an isolated Ni atom dissolved in sp²-bonded a-BN (Fermi energy at midgap) was studied in r2SCAN meta-GGA (remark: not checked against measurements; the glass is a bond-switching model), where its preferred charge state equals 0.00 e.

Al-site La adjacent to O-site Cl in corundum (Al2O3) (charge 0, spin 1/2, about C1 symmetry, nucleus: O with 3 Al at 1.82 to 1.86 Å and 1 La at 2.17 Å, 2.17 Å from the atom with the most spin) was studied in HSE06 hybrid DFT (remark: this charge is never the stable one), where its oxygen-17 hyperfine interaction tensor eigenvalue closest to zero equals -71.7 MHz, its intermediate-magnitude principal value of the ¹⁷O hyperfine tensor equals -72.6 MHz, its ¹⁷O principal hyperfine coupling constant (largest in magnitude) equals -89.9 MHz and its core contribution to the ¹⁷O Fermi contact term equals 2.93 MHz.

the second transition state in the aqueous cleavage of the Ge-O bond of Ge(OH)3-OSiH3 (a cluster model of SiGe's oxide) by water (2 further explicit waters, in pure water, associative path; at this point: 2 H transfers) was studied in ωB97M-V/SMD//B3LYP-D4, where its Ge(central)–O(leaving) Wiberg index equals 0.56, its IAO charge on the central Ge atom equals 1.72 e and its net atomic charge of the leaving O from IAO population analysis equals -1.02 e.

Lu on Hf's site next to S on O's site in monoclinic HfO2 (space group P21/c) (charge 0, spin 1/2, on the O site with 3 Hf at a mean 2.08 Å, about C1 symmetry, nucleus: Lu with 6 O at 2.14 to 2.31 Å and 1 S at 2.89 Å, part of the defect, 2.89 Å from the atom with the most spin) was studied in PBEsol on HSE06 geometries (remark: this charge is never the stable one), where its net unpaired spin inside the atomic Voronoi polyhedron equals 0.024 electrons.

the gas-phase insertion TiI4 + GeH2 → Ti(GeH2I)I3 was studied in ωB97M-V//ωB97X-D3(BJ) (remark: this method missed its lab check on activation energies), where its 298 K enthalpy of the transition structure for elementary step 2 of 2 on the singlet PES relative to infinitely separated reactants equals -120.5 kJ/mol.

Within HSE06 hybrid DFT, O-site Te in alpha-quartz SiO2 (charge +1, spin 1/2, about C1 symmetry, nucleus: O with 2 Si at 1.62 to 1.63 Å, 3.12 Å from the atom with the most spin) is found to have a local p-channel spin population (PAW-sphere projection) of 0.024 electrons.

An ordered monolayer of the thiol C11H22S (R-SH → RS* + ½ H2, R = undec-10-enyl) on bare Co(0001) substrate (4.76 molecules per square nanometre, with 1 in the computational cell) was studied in rev-vdW-DF2, where its N_gauche in the tails equals 0 per cell, its average number of bonds anchoring the adsorbate to the surface equals 3 per molecule and its mean molecule–substrate sulfur–cobalt bond distance equals 2.27 Å.

Within LAK ΔSCF on r2SCAN geometries, a Ga atom (neighbours O at 1.89, 1.93, 2.02 and 2.06 Å; H at 1.60 Å; nearest metal In at 3.05 Å; 1.6 Å from the defect) at an O vacancy holding one H (charge +1; as H on metal; the missing O was bonded to 2 Ga; nearest metals Ga at 1.8 Å, Ga at 2.4 Å, Zn at 2.7 Å, Ga at 2.9 Å and Zn at 3.0 Å) in amorphous In-Ga-Zn oxide (In:Ga:Zn = 1:4:1) (remark: not checked against measurements; a learned potential made the glass; without the cell's charged background, about 0.2 eV higher per unit of positive charge) is found to have a Ga 2p core-level binding energy shift relative to the Ga average in the defect-free film of 0.01 eV.

Within DFT (PBEsol), NiSi (space group Pnma) (MnP-type structure, axes b < a < c, in hydrostatic tension) (remark: not well converged with the k-mesh, so an early peak may not be real) is found to have a hydrostatic tensile stress at a mean linear strain of 0.8% of 4.10 GPa, a hydrostatic tensile stress at a mean linear strain of 2% of 9.40 GPa, a hydrostatic tensile stress at a mean linear strain of 4% of 16.4 GPa and a hydrostatic tensile stress at a mean linear strain of 6% of 21.2 GPa.

Within DFT-LDA, Hf0.5Zr0.5O2 (polar orthorhombic Pca2₁) doped with Sr on 6.25% of the cation sublattice and charge-balanced by vacancies on 3.12% of O sites ((001) film, -2% biaxial strain, Hf15Zr15Sr2O62 SQS cell, homogeneous polarization switching via Pbcm with O crossing the cation planes) (remark: not checked against measurements) is found to have a barrier height for polarization switching of 113.4 meV per formula unit, an energy of the polarization-reversed state with respect to the starting state, for a fixed dopant arrangement of 0.2 meV per formula unit and a ferroelectric polarization P_s along c, half of the total reversal 2P_s of 62.3 μC/cm².

Within LC-ωPBE-D3(BJ)/SMD//B3LYP-D4 with no outer waters, the aqueous conversion of [Pt(C2H6NO)(H2O)2]⁺ (square planar, singlet, ligand bound by 1 alcohol O and 1 amine N) to [Pt(C2H7NO)(OH)(H2O)]⁺ (square planar, singlet, ligand bound by 1 alcohol OH and 1 amine N, protonated at coordinated alcohol O) (balanced by liquid water; ligand, in any protonation state: ethanolamine) (remark: not checked against measurements) is found to have a standard Gibbs free energy change at 25 °C of 2.5 kJ/mol.

Fe_4 cluster supported on a MoTe2 monolayer (most favorable lying-down configuration) was studied in r2SCAN+rVV10 (remark: the flat form isn't level), where its minimum Fe–Fe distance within the cluster equals 2.23 Å, its d_min(Te_surf) equals 2.50 Å, its net atomic charge summed over the cluster, Bader method equals 0.74 e, its total Hirshfeld spin moment of the cluster equals 12.0 μ_B and its energy to detach the cluster from the support with its shape held frozen (positive if bound) equals 3.24 eV.

wurtzite AlN co-doped with Zn (16.7% of cation sites) and Zr (16.7% of cation sites) (+1% biaxially strained (0001) film, disorder represented by a single Al32Zn8Zr8N48 SQS, concerted polarization flip through the flat-layered hexagonal structure) was studied in r2SCAN meta-GGA (remark: not checked against measurements), where its barrier height for polarization switching equals 260.5 meV per formula unit, its energy of the polarization-reversed state with respect to the starting state, for a fixed dopant arrangement equals -7.6 meV per formula unit and its ferroelectric polarization P_s along c, half of the total reversal 2P_s equals 113.5 μC/cm².

Within RPBE, Zn_3 on the Ru(0001) surface with θ_H = 1 ML in fcc hollows (unreacted with the surface) (remark: the same calculation in r2SCAN+rVV10 missed its lab check) is found to have an energy of the heaped or upright form relative to the flat-lying form of -0.07 eV.

Within PBE0-D3(BJ)//ωB97X-D3(BJ), the reactant complex of the gas-phase abstraction Pt(MeCp)(CH3)3 + F → Pt(MeCp)(CH2)(CH3)2 + HF (multiplicity = 2) (remark: not checked against measurements) is found to have a relative enthalpy ΔH at 298 K (isolated reactants taken as zero) of -181.8 kJ/mol.

Zr on La's site next to a vacancy of O in hexagonal La2O3 (space group P-3m1) (charge 0, spin 1/2, on the O site with 4 La at a mean 2.39 Å, about Cs symmetry, nucleus: O with 1 Zr at 2.06 Å and 3 La at 2.37 to 2.46 Å, 2.06 Å from the atom with the most spin, mean of 2 alike) was studied in HSE06 hybrid DFT (remark: this charge is never the stable one), where its oxygen-17 hyperfine interaction tensor eigenvalue closest to zero equals 2.12 MHz, its intermediate-magnitude principal value of the ¹⁷O hyperfine tensor equals 2.32 MHz, its ¹⁷O principal hyperfine coupling constant (largest in magnitude) equals -9.97 MHz and its core contribution to the ¹⁷O Fermi contact term equals 2.75 MHz.

Within HSE06 on r2SCAN geometries, an O atom (bonded to 2 Ga and 1 Zn at 1.83 to 1.95 Å) (the 4th highest in coupling of 4 such) in amorphous Ga-Zn oxide (Ga:Zn = 2:1) (defect-free, quenched sample 6) (remark: such values missed their lab check; a learned potential made the glass) is found to have a C_Q(¹⁷O) of 4.81 MHz.

Within r2SCAN on HSE06 geometries, Al-site Zr adjacent to N-site C in wurtzite AlN (charge +1, spin 1/2, about C3v symmetry, nucleus: Al with 4 N at 1.88 to 1.96 Å, 7.04 Å from the atom with the most spin) (remark: the isotropic part lacks core polarization) is found to have a ²⁷Al Fermi contact coupling A_iso of 1.06 MHz and a ²⁷Al anisotropic hyperfine constant b (A∥ = a + 2b) of 0.45 MHz.

polar orthorhombic (Pca21) Hf0.75Zr0.25O2 with Si on 6.25% of the cation sites (stress-free, one quasi-random Hf23Zr7Si2O64 cell, single domain, axis 1 the long one and 3 along the polarization as counted from fluorite) was studied in DFT-LDA (remark: not checked against measurements), where its elastic modulus C11 equals 343 GPa, its elastic modulus C22 equals 387 GPa, its elastic modulus C33 equals 387 GPa, its elastic modulus C23 equals 141 GPa, its elastic modulus C13 equals 111 GPa and its elastic modulus C12 equals 139 GPa.

Within r2SCAN + one-dimensional multiphonon theory with HSE06 coupling, Zr-site Zn in m-ZrO2 (total magnetic moment 1 μB for q = -1 and 0 μB for q = -2) (remark: one charge is never the lowest (negative U); the host also self-traps holes; from an extrapolated curve; other routes probably dominate; such values missed their lab check badly, and real capture can be far faster) is found to have a hole-capture cross section of the -2 charge state at 300 K, direct multiphonon process of 2.8e-15 cm².

A Si antisite on the N site adjacent to Si-site B in beta-Si3N4 (N site, CN = 3 (Si), d_avg = 1.74 Å, M = 1 μB (q = -1), 0 μB (q = -2), metastable at q = -1) was studied in HISS (remark: one charge is never the lowest (negative U); the same atoms are lower as another defect; such values missed their lab check), where its E_em for electron capture at q = -1 (vertical, if radiative) equals 1.43 eV, its vertical photoionisation energy for electron release from charge state -2 equals 3.36 eV, its vertical luminescence energy for valence-band hole capture, initial defect charge -2 equals 3.26 eV and its vertical optical ionization energy, hole to the valence band, initial charge state -1 equals 5.19 eV.

Within rev-vdW-DF2//r2SCAN+rVV10, the reaction Sn* + 4 F* + CO(g) → Sn vacancy + SnF4(CO)(g) at a top Sn atom (originally bonded to 5 O and 1 F) on fluorinated rutile SnO2(110) surface with F coverage of 9.3 nm⁻² (periodic surface cell, 1.29 nm² in area) (remark: not checked against measurements; sensitive to the slab's thickness) is found to have an overall energy of reaction per atom etched of 4.43 eV.

Within HSE06 on r2SCAN geometries, an In atom (with a share of the trapped electrons; neighbours O at 2.10, 2.13, 2.22 and 2.27 Å; nearest metal Zn at 2.84 Å; 2.43 Å from the defect) at an O vacancy holding one H (charge -1; as H on metal; the missing O was bonded to 1 In and 2 Zn; nearest metals Zn at 1.9 Å, Zn at 2.0 Å, In at 2.4 Å, In at 2.7 Å and Zn at 2.8 Å) in amorphous mixed oxide of indium, gallium and zinc in the atomic proportions 5:1:6 (remark: such values missed their lab check, which had only other elements; a learned potential made the glass; metals trap two of the electrons, and in HSE06 such forms are almost never as stable as charge +1) is found to have a ¹¹⁵In C_Q of 209 MHz and an asymmetry η_Q of the quadrupole coupling tensor of 0.41.

Within DD-r2SCAN, P on Se's site in zinc-blende ZnSe (space group F-43m) (in its lowest form at each charge) (remark: not checked against measurements) is found to have a (1-/0) CTL above the VBM of 0.49 eV, a ∂(ε(0/-1) − E_VBM)/∂P of -9 meV/GPa and a pressure coefficient of E_C − ε(0/-1) of 79 meV/GPa. When ZnSe (F-43m) is measured, the defect level above the valence band is 500 meV (for P, acceptor, deeper of two listed levels).

An O atom (bonded to 3 In and 1 Ga; 3.56 Å from the defect) at interstitial H (charge +1; as a hydroxyl; nearest metals Ga at 2.5 Å, In at 2.6 Å, In at 2.7 Å, In at 2.8 Å and In at 2.8 Å) in amorphous mixed oxide of indium, gallium and zinc in the atomic proportions 3:2:1 was studied in LAK on r2SCAN geometries (remark: such values missed their lab check; a learned potential made the glass), where its C_Q(¹⁷O) equals 2.80 MHz.

Ge-site Mg in alpha-quartz GeO2 (charge +1, spin 3/2, about C2 symmetry, nucleus: O with 2 Ge at 1.73 to 1.75 Å, 2.68 Å from the atom with the most spin, mean of 2 alike) was studied in DD-PBE0 on HSE06 geometries (remark: a lower, rearranged state exists; the ground state is unsure), where its isotropic ¹⁷O HFCC equals -1.85 MHz, its anisotropic ¹⁷O hyperfine coupling constant b (A∥ = a + 2b) equals -2.36 MHz, its quadrupolar coupling constant χ of oxygen-17 equals -7.30 MHz and its net unpaired spin inside the atomic Voronoi polyhedron equals 0.034 electrons.

Within DFT (PBEsol), W diffusion along the fcc Rh Σ3[1-10](112) STGB (remark: the same calculation in r2SCAN missed its lab check) is found to have an E(substitutional W) − E(most stable W state there) of 0.00 eV, a ΔE(W_Rh–V_Rh) vs. the lowest-energy W configuration there of 1.62 eV and an energy of interstitial or interstitialcy W above the most favourable W configuration there of 3.04 eV.

Within r2SCAN meta-GGA, a Ga atom (bonded to 5 O; 2.34 Å from the defect) at interstitial H (charge +1; as a hydroxyl; nearest metals Ga at 2.3 Å, Ga at 2.4 Å, Zn at 2.5 Å, Zn at 2.9 Å and Ga at 3.1 Å) in amorphous mixed oxide of indium, gallium and zinc in the atomic proportions 1:3:2 (remark: not checked against measurements; a learned potential made the glass; includes a lasting rearrangement of the glass; without the cell's charged background, about 0.2 eV higher per unit of positive charge; with the core hole its sign may differ) is found to have a ΔE_B(Ga 1s, initial state) with respect to the pristine-film Ga average of -0.25 eV and an initial-state contribution to the Ga 1s binding energy shift, referenced to the same atom with no defect present of -0.04 eV.

Within ωB97M-V//r2SCAN+rVV10, WCl5 over fluorinated c-Y2O3(111) (bixbyite, 3.1 F_br per nm²) (molecularly adsorbed at 0.52 per nm²) (remark: not checked against measurements) is found to have an adsorption energy E_ads (negative = exothermic) of -3.67 eV.

anatase TiO2 with 2 Y for Ti and 1 O vacancy in 24 formula units (lowest arrangement found, stress-free, space group Pm, the ideal anatase cell's axes a ≤ b, single domain at 0 K and fixed strain) was studied in r2SCAN+rVV10 with PBEsol's Born charges and ε∞ (remark: this method missed its lab check; seems to include a switch that may be irreversible; the cell is polar, so this may be a frozen ferroelectric's response), where its effective dielectric constant along the b axis over a ±1 MV/cm field range equals 90.4, its field-induced polarization at 1 MV/cm along the b axis, for the stiffer field polarity equals 4.53 μC/cm², its energy storage density at 1 MV/cm along b, in the stiffer direction equals 2.23 J/cm³, its ΔP_b from 0 to 1 MV/cm (E ∥ b, softer sense) equals 11.30 μC/cm² and its energy-storage density W at E = 1 MV/cm (E ∥ b, softer polarity) equals 2.66 J/cm³.

Within r2SCAN meta-GGA, Si+Ce co-substituted Hf0.5Zr0.5O2 with the tetragonal P42/nmc structure (cation-site fractions: 6.25% Si, 6.25% Ce) (zero pressure, one Hf14Zr14Si2Ce2O64 SQS) (remark: the same calculation in r2SCAN+rVV10 missed its lab check; the tetragonal cell is distorted, and is tetragonal only on average; the cell is held, and may deform if free; linear only in small fields; functionals disagree widely) is found to have a direction-averaged clamped-strain static permittivity of 35.8, a lowest eigenvalue of the clamped static dielectric tensor of 19.7, an ε_2^S (static, ε_1^S ≤ ε_2^S ≤ ε_3^S, principal values) of 41.4 and a highest principal static relative permittivity at constant strain of 46.3.

Within r2SCAN+rVV10, the etch step *TaF2 + *F → TaF3(g) (the Ta is an adatom, and takes F from the terrace) on Ta(110) with 3.3 F/nm² on the terrace (periodic surface cell, 1.23 nm² in area) (remark: not checked against measurements; a structure isn't fully relaxed) is found to have a ΔE to the separated products of 4.78 eV, a desorption energy (E_des) of the gas-phase product of 3.79 eV and a desorption energy of the gas-phase product from its most stable adsorbed configuration found of 4.00 eV.